DFT results

Os2SrSb2 (I4/mmm, No. 139), no spin; DFT-r2SCAN; volume: 22.8 Å³/atom
RhSbO4 (I41md); DD-r2SCANH with spin-orbit coupling; calculated band gap: 2.15 eV
ilmenite-type lithium metaarsenate; r2SCAN+rVV10; net magnetic moment: 0.00 μB/atom
PdTe2I6 (P-1, No. 2); r2SCAN+rVV10; density: 5.33 g/cm³; energy above competing phases: 21 meV/atom; cohesive energy: 2.19 eV/atom
TiFe4B8 (Imm2); DFT-r2SCAN; net magnetic moment: 0.82 μB/atom
P4S14 (P-1, No. 2); r2SCAN+D4; volume: 25.2 Å³/atom
NiY2KO5 (Pnma, No. 62), double counting: following, kelvin: 600; PBEsol+DMFT at 600 K; magnetic ions' share of the states at the poorer edge of that gap: 41 %
V2RuO6 (P42/mnm, No. 136); DFT-r2SCAN; density: 5.55 g/cm³; cohesive energy: 5.78 eV/atom; states at Fermi level: 0.401 per eV per atom
CoFeO5As (C2/c, No. 15); r2SCAN+U; density: 4.72 g/cm³; energy above competing phases: 17 meV/atom
K2Nb3Cl9 (C2/m); HSEsol; formation energy: -1.70 eV/atom
OsBr4 (Cmmm); DFT-r2SCAN; largest atomic moment: 1.12 μB; magnetisation: 0.00 T; lead of parallel spins over the best other order: -9.5 meV per magnetic atom
Rb3Ag2O4 (Cmcm); DFT-r2SCAN; formation energy: -0.89 eV/atom